Simulation summary

Crystal & Space group & Theory & Result \\
\hline
Ca2PI & R-3m & LDA & G$_{VRH}$ 25.84 GPa; VRH Young's modulus 64.10 GPa; elastic stiffness constant C$_{11}$ 83.59 GPa; elastic stiffness constant C$_{12}$ 23.73 GPa; elastic stiffness constant C$_{13}$ 23.93 GPa \\
BeMgCsCl$_5$ & P1 & HSE06 & G$_{VRH}$ 4.52 GPa; VRH Young's modulus 11.22 GPa; maximum zone-centre phonon frequency ω$_{max}$ of the modelled cell 638.4 cm⁻¹; ΔE$_{mix}$ vs. C2 CsBe$_2$Cl$_5$ and C2 CsMg$_2$Cl$_5$ -4.125 meV atom⁻¹; ν (Hill average) 0.241; polycrystalline P-wave velocity 2.392 km s⁻¹ \\
Al$_6$ZnY$_2$ & C2/m & PET-MAD-S 1.6 (machine-learned potential) & G$_{VRH}$ 48.66 GPa; VRH Young's modulus 119.9 GPa; ν (Hill average) 0.232; polycrystalline P-wave velocity 5.954 km s⁻¹; transverse elastic wave velocity in the polycrystal 3.518 km s⁻¹; Debye temperature from elastic constants 434.8 K \\
CdHg4SeTe4 & R3m & PBEsol & G$_{VRH}$ 13.84 GPa; VRH Young's modulus 37.52 GPa; elastic stiffness constant C$_{11}$ 65.97 GPa; elastic stiffness constant C$_{12}$ 33.88 GPa; elastic stiffness constant C$_{13}$ 29.46 GPa; elastic stiffness constant C$_{33}$ 70.56 GPa \\
B4P2AsSb & P-4m2 & PET-OMAD-S (machine-learned potential) & G$_{VRH}$ 101.9 GPa; VRH Young's modulus 245.5 GPa; elastic stiffness constant C$_{11}$ 287.5 GPa; elastic stiffness constant C$_{12}$ 43.45 GPa; elastic stiffness constant C$_{13}$ 81.70 GPa; elastic stiffness constant C$_{33}$ 255.6 GPa \\
chalcopyrite TlCuTe$_2$ & - & PET-MAD-S 1.6 (machine-learned potential) & G$_{VRH}$ 18.23 GPa; VRH Young's modulus 48.23 GPa; elastic stiffness constant C$_{11}$ 59.10 GPa; elastic stiffness constant C$_{12}$ 38.46 GPa; elastic stiffness constant C$_{13}$ 38.70 GPa; elastic stiffness constant C$_{33}$ 58.73 GPa \\
Pd$_5$Mo & P$\bar{6}$2m & PET-OMAD-S (machine-learned potential) & G$_{VRH}$ 72.06 GPa; VRH Young's modulus 195.2 GPa; elastic stiffness constant C$_{11}$ 326.7 GPa; elastic stiffness constant C$_{12}$ 177.9 GPa; elastic stiffness constant C$_{13}$ 155.8 GPa; elastic stiffness constant C$_{33}$ 381.9 GPa \\
BSiPN$_4$ & R3 & PET-MAD-S 1.6+D3(BJ) (machine-learned potential) & G$_{VRH}$ 92.04 GPa; VRH Young's modulus 241.1 GPa; elastic stiffness constant C$_{11}$ 450.5 GPa; elastic stiffness constant C$_{12}$ 115.1 GPa; elastic stiffness constant C$_{13}$ 105.8 GPa; elastic stiffness constant C$_{33}$ 360.9 GPa \\
ordered CdS$_{0.25}$Se$_{0.5}$Te$_{0.25}$ & Amm2 & PET-OMat-S+D3(BJ) (machine-learned potential) & G$_{VRH}$ 12.07 GPa; VRH Young's modulus 33.39 GPa; ν (Hill average) 0.383; polycrystalline P-wave velocity 3.423 km s⁻¹; transverse elastic wave velocity in the polycrystal 1.488 km s⁻¹; Debye temperature from elastic constants 162.5 K \\
ordered Cs$_{1.5}$Rb$_{0.5}$S & P$\bar{4}$m2 & PET-MAD-S 1.6 (machine-learned potential) & G$_{VRH}$ 6.21 GPa; VRH Young's modulus 16.43 GPa; elastic stiffness constant C$_{11}$ 23.79 GPa; elastic stiffness constant C$_{12}$ 13.94 GPa; elastic stiffness constant C$_{13}$ 8.94 GPa; elastic stiffness constant C$_{33}$ 28.39 GPa \\
Mg4SnSiO8 & F-43m & rigid-ion Morse (force field) & G$_{VRH}$ 57.58 GPa; VRH Young's modulus 153.1 GPa; elastic stiffness constant C$_{11}$ 202.8 GPa; elastic stiffness constant C$_{12}$ 122.7 GPa; elastic stiffness constant C$_{44}$ 73.46 GPa; ν (Hill average) 0.329 \\
SnAlMo$_6$ & Pm$\bar{3}$ & PET-OMAD-S (machine-learned potential) & G$_{VRH}$ 124.3 GPa; VRH Young's modulus 315.1 GPa; maximum zone-centre phonon frequency ω$_{max}$ of the modelled cell 328.3 cm⁻¹; ΔE$_{mix}$ vs. Pm$\bar{3}$n Mo$_3$Sn and Pm$\bar{3}$n Mo$_3$Al 5.356 meV atom⁻¹; ν (Hill average) 0.268; polycrystalline P-wave velocity 6.384 km s⁻¹ \\
Mn2FeNi & Pmm2 & MACE-MPA-0 (machine-learned potential) & G$_{VRH}$ 84.42 GPa; VRH Young's modulus 214.2 GPa; ν (Hill average) 0.269; polycrystalline P-wave velocity 5.588 km s⁻¹; transverse elastic wave velocity in the polycrystal 3.143 km s⁻¹; Debye temperature from elastic constants 469.6 K \\
IrTi$_5$ & Cmmm & MACE-MPA-0 (machine-learned potential) & G$_{VRH}$ 48.00 GPa; VRH Young's modulus 129.4 GPa; ν (Hill average) 0.348; polycrystalline P-wave velocity 5.274 km s⁻¹; transverse elastic wave velocity in the polycrystal 2.546 km s⁻¹; Debye temperature from elastic constants 337.2 K \\
ordered YSn$_{0.75}$Ge$_{0.25}$ & Cm & MACE-MPA-0 (machine-learned potential) & G$_{VRH}$ 40.71 GPa; VRH Young's modulus 101.3 GPa; maximum zone-centre phonon frequency ω$_{max}$ of the modelled cell 179.2 cm⁻¹; ΔE$_{mix}$ vs. Cmcm YSn and Cmcm YGe 21.26 meV atom⁻¹; ν (Hill average) 0.245; polycrystalline P-wave velocity 4.432 km s⁻¹ \\
GaAl5Sb3As3 & P3m1 & PET-OMAD-S (machine-learned potential) & G$_{VRH}$ 29.10 GPa; VRH Young's modulus 74.43 GPa; elastic stiffness constant C$_{11}$ 95.06 GPa; elastic stiffness constant C$_{12}$ 38.86 GPa; elastic stiffness constant C$_{13}$ 30.38 GPa; elastic stiffness constant C$_{33}$ 116.0 GPa \\
MgCa$_2$O$_3$ & P$\bar{3}$m1 & rigid-ion Morse (force field) & G$_{VRH}$ 63.55 GPa; VRH Young's modulus 164.0 GPa; elastic stiffness constant C$_{11}$ 193.6 GPa; elastic stiffness constant C$_{12}$ 96.63 GPa; elastic stiffness constant C$_{13}$ 93.16 GPa; elastic stiffness constant C$_{33}$ 223.0 GPa \\
In$_3$TePS & P3m1 & SevenNet-l3i5 (machine-learned potential) & G$_{VRH}$ 22.80 GPa; VRH Young's modulus 59.99 GPa; elastic stiffness constant C$_{11}$ 81.67 GPa; elastic stiffness constant C$_{12}$ 38.57 GPa; elastic stiffness constant C$_{13}$ 40.73 GPa; elastic stiffness constant C$_{33}$ 84.45 GPa \\
ordered W$_{0.375}$Mo$_{0.625}$ & P$\bar{4}$m2 & EAM (force field) & G$_{VRH}$ 135.2 GPa; VRH Young's modulus 352.2 GPa; elastic stiffness constant C$_{11}$ 476.0 GPa; elastic stiffness constant C$_{12}$ 219.4 GPa; elastic stiffness constant C$_{13}$ 200.0 GPa; elastic stiffness constant C$_{33}$ 489.4 GPa \\
ordered K$_{1.5}$Rb$_{0.5}$LiBi & Pm & PBEsol & G$_{VRH}$ 7.61 GPa; VRH Young's modulus 19.26 GPa; maximum zone-centre phonon frequency ω$_{max}$ of the modelled cell 416.4 cm⁻¹; ΔE$_{mix}$ vs. Cmcm Rb$_2$LiBi and Cmcm K$_2$LiBi 2.130 meV atom⁻¹; ν (Hill average) 0.265; polycrystalline P-wave velocity 2.596 km s⁻¹ \\
Ga$_2$Co$_3$B$_2$ & Cmmm & PET-OMat-S (machine-learned potential) & G$_{VRH}$ 60.00 GPa; VRH Young's modulus 161.6 GPa; ν (Hill average) 0.346; polycrystalline P-wave velocity 5.660 km s⁻¹; transverse elastic wave velocity in the polycrystal 2.744 km s⁻¹; Debye temperature from elastic constants 425.3 K \\
Ni$_2$CoCr & P4/mmm & MACE-MPA-0 (machine-learned potential) & G$_{VRH}$ 131.2 GPa; VRH Young's modulus 326.4 GPa; elastic stiffness constant C$_{11}$ 327.4 GPa; elastic stiffness constant C$_{12}$ 145.2 GPa; elastic stiffness constant C$_{13}$ 145.3 GPa; elastic stiffness constant C$_{33}$ 388.8 GPa \\
Al$_3$BAs$_2$P$_2$ & Fmm2 & PET-OMat-S (machine-learned potential) & G$_{VRH}$ 55.02 GPa; VRH Young's modulus 136.4 GPa; maximum zone-centre phonon frequency ω$_{max}$ of the modelled cell 600.9 cm⁻¹; ΔE$_{mix}$ vs. P$\bar{4}$m2 B$_2$AsP and P$\bar{4}$m2 Al$_2$AsP 95.27 meV atom⁻¹; ν (Hill average) 0.240; Vickers hardness predicted by an empirical model 8.308 GPa \\
KRbCsSb & F$\bar{4}$3m & r2SCAN & G$_{VRH}$ 8.40 GPa; VRH Young's modulus 20.96 GPa; elastic stiffness constant C$_{11}$ 20.86 GPa; elastic stiffness constant C$_{12}$ 10.29 GPa; elastic stiffness constant C$_{44}$ 11.46 GPa \\